Simulation summary

- amorphous InGaZnO4 (quenching rate = 270 K/ps) with one O atom replaced by F, O site originally coordinated by Ga (1.84 Å), two Zn (2.05 and 2.18 Å) and In (2.14 Å): HSE06 (relaxed in HSE06) (remark: a learned potential made the glass; not checked against measurements; one site in one model) (+1/-1) CTL below the CBM -0.76 eV
- the gas-phase dissociative electron attachment e⁻ + Nb(SiH3)F4 → Nb(SiH3)F3 + F⁻: r²SCAN-D4//ωB97X-D3(BJ) (remark: not checked against measurements) thermochemical threshold Eth(0 K) 2.13 eV
- gaseous InMe2(NiPr2), name: (diisopropylamido)dimethylindium: ωB97M-V//ωB97X-D3(BJ) (remark: not checked against measurements) VIE 7.24 eV, adiabatic ionisation energy 6.62 eV, adiabatic electron affinity Eea 0.29 eV, E(neutral) − E(anion) at the anion's equilibrium geometry 1.07 eV
- wurtzite GaN in P63mc, Na on Ga's site, charge 0, spin 1, about Cs symmetry, nucleus: Ga with 4 N at 1.93 to 1.94 Å, 1.94 Å from the atom with the most spin, mean of 2 alike, the lower in isotropic coupling's size of 2 such: PBEsol on HSE06 geometries ⁶⁹Ga quadrupole coupling constant 11.1 MHz, net spin within the atom's Voronoi cell -0.002 electrons
- 2-atom Cu cluster on chlorinated monoclinic HfO2(-111), with 2.3 terminal Cl and 6.9 bridging Cl per nm², lowest-energy isomer located, incl. any surface reaction: r²SCAN+rVV10 (remark: this method missed its lab check; it reacts with the surface, and a lower structure may well be missing) energy gain per atom on clustering of isolated adatoms (positive if clustering is favourable) 0.08 eV, energy per atom relative to the bulk metal 2.02 eV, Eb/n relative to isolated gas-phase atoms (positive = bound) 2.12 eV
- a-Si3N4 with an areal density of 4.3 per nm² for NH2 and 4.3 per nm² for NH, reaction CF3COOH → C2O2F3* + H*, 1.16 nm² surface unit cell: rev-vdW-DF2//r²SCAN+rVV10 (remark: not checked against measurements; its edge-sharing tetrahedra may be unusually reactive; one patch of a glass that a learned potential made; the slab has a lower form) E(adsorbed products) − E(separated reactants) -1.35 eV
- zinc and silicon co-doped AlN, hexagonal BN-like polymorph with planarity enforced, 12.5% and 12.5% of cation sites respectively, zero external stress, random alloy modelled by one Al36Zn6Si6N48 SQS: r²SCAN+rVV10 effective coordination number (ECN) of Al 4.5, average bond length of Al 1.938 Å, effective coordination number (ECN) of Si 4.4, average bond length of Si 1.833 Å, effective coordination number (ECN) of Zn 4.6, average bond length of Zn 2.052 Å
- aqueous [Ga(C2HO4)(H2O)5]²⁺, octahedral, singlet, ligand bound by 1 carboxyl O, protonated at carboxyl O; ligand, in any protonation state: oxalate: ωB97M-V/SMD//B3LYP-D4 with no outer waters Ga partial atomic charge (IAO) 1.40 e, intrinsic atomic orbital charge on the oxalate ligand -0.58 e, IAO charge per coordinated H2O (avg.) 0.24 e, IAO charge on the most positive H 0.458 e
- amorphous In-Ga-Zn-O (In:Ga:Zn = 1:1:2), O atom (neighbours Zn at 1.88 Å (which has 3 O), Zn at 2.02 Å (4 O), In at 2.18 Å (5 O), Zn at 2.19 Å (4 O); 2.6 Å from the defect) at an O vacancy (charge +1; the missing O was bonded to 2 In and 2 Zn; nearest metals In at 2.0 Å, Zn at 2.0 Å, In at 2.5 Å, Zn at 2.6 Å and Zn at 3.5 Å): HSE06 on r²SCAN geometries (remark: a learned potential made the glass; this form is never the stable one in HSE06) integrated s spin density within the atom's PAW sphere 0.003 electrons, p component of the local spin magnetization in the PAW sphere 0.036 electrons
- gas-phase addition of H2O to rhodium mono(acetylacetonate) affording RhH(acac)(OH), acac: acetylacetonate: ωB97M-V//ωB97X-D3(BJ) (remark: this method missed its lab check on activation energies; a ground state's spin is unsure) activation enthalpy at 298 K relative to the separated reactants on the triplet surface 74.8 kJ/mol
- Si substituting for Al at the (112)[1-10] symmetric tilt grain boundary in θ-CuAl2, one solute atom per 0.83 nm²: GGA-PBEsol (remark: not checked against measurements; the fracture surfaces are metastable) change in Griffith work of interfacial separation per solute atom (Rice-Wang, negative if embrittling), solute at the energetically preferred site on either fracture surface -0.60 eV
- Si40C44H60 model of a-SiC:H at 42 at% H, reaction Si-Si + HF → Si-F + H-Si of one molecule with one Si-Si bond, lowest value found among bonds of this type: r²SCAN+rVV10 (remark: this method missed its lab check on reaction energies; the glass is a bond-switching model) overall reaction energy from the free gas molecule and guest-free glass to the product (negative if downhill) -2.19 eV
- the gas-phase ion-pair formation e⁻ + Si(nPr)F3 → Si(nPr)F2⁺ + F⁻ + e⁻: CCSD(T)//ωB97X-D3(BJ) (remark: not checked against measurements) thermochemical threshold Eth(0 K) 10.94 eV
- N_O defect in amorphous In2O3, O site with original O–In bond lengths of 2.12, 2.12, 2.18 and 2.25 Å, EF at the CBM, referenced to ½N2 and ½O2: HSE (remark: a learned potential made the glass; not checked against measurements, and a related check on crystals missed; one site in one model) formation energy in charge state +1 5.35 eV, formation energy in charge state -1 4.07 eV
- otherwise H-covered Si(001)-2×1, reaction Si2H5* + H* → SiH2* + SiH4(g) (elimination from an adsorbed fragment; the group's SiH3 leaves with the other site's H) at neighbouring atoms of two dimers in one row (Ge-Si2H5 and Ge-H), 2.36 nm² cell: HSE06-D3(BJ)//r²SCAN+rVV10 (remark: not checked against measurements) reaction barrier 2.32 eV, reverse reaction barrier relative to the adsorbed product state 1.50 eV
- α-quartz silica in P3_221, C_O-C_Si pair, C1 geometry, q = +2: HSE06 at r²SCAN's lattice interatomic distance d_C–O averaged over 2 O atoms adjacent to one member of the defect's C pair 1.250 Å, smallest bond length r(C–O) at the defect centre 1.242 Å
- WSi2 (C11b), (112)[1-10] symmetric tilt GB, Ti on Si site, Si substitutional site, 2.8 Å off the boundary plane, 1 solute/0.82 nm²: r²SCAN (remark: not checked against measurements) E_seg relative to a substitutional site in bulk WSi2 (negative if bound) -0.57 eV
- zinc blende ZnO with uncompensated vacancies on 4.17% of the O sites, Zn48O46 supercell, zero stress: GGA-PBEsol (remark: not checked against measurements) lattice constant a 4.519 Å
- gas-phase dissociative ionization e⁻ + InMe(iBu) → InMe⁺ + iBu + 2 e⁻: B2GP-PLYP-D3(BJ)//ωB97X-D3(BJ) (remark: not checked against measurements) thermochemical threshold Eth(0 K) 8.24 eV
- AlNiHf in P-62m, geometry optimized at the r²SCAN level: LAK + Boltzmann transport with a constant mean free path (remark: not checked against measurements) orbital MR (B ⊥ I, Bλ = 100 T nm, three-axis average) 1.2 %, orbital MR (B ⊥ I, Bλ = 1000 T nm, three-axis average) 37 %, ordinary (orbital) longitudinal magnetoresistance averaged over three axes at a field–mean-free-path product of 100 T nm 0.48 %, ordinary (orbital) longitudinal magnetoresistance averaged over three axes at a field–mean-free-path product of 1000 T nm 11 %
- the gas-phase dissociation Zn(iPr) → Zn + iPr: PBE0-D3(BJ)//ωB97X-D3(BJ) (remark: not checked against measurements) bond dissociation energy at 0 K 0.31 eV
- gas-phase reaction Co(EtCp)2 + HF → Co(EtCp)F + EtCpH: PBE0-D3(BJ) (remark: not checked against measurements; a ground state's spin is unsure) molar enthalpy of reaction, Δ_rH_m, at 298 K 58.8 kJ/mol, reaction entropy change at 298 K, 1 bar 83 J/(mol K)
- Ir in Fm-3m, Pb on Ir's site: r²SCAN + defect scattering theory residual resistivity increase per at.% of defects, dilute limit 4.33 μΩ cm per at.%
- cubic BAs in F-43m, interstitial Li, charge +1, no free-carrier scattering, 1e20 defects/cm³: r²SCAN + T-matrix and Boltzmann transport (remark: this method missed its lab check on dopants that give free carriers) κL at 200 K 436 W m-1 K-1, κL at 400 K 269 W m-1 K-1, κL at 600 K 199 W m-1 K-1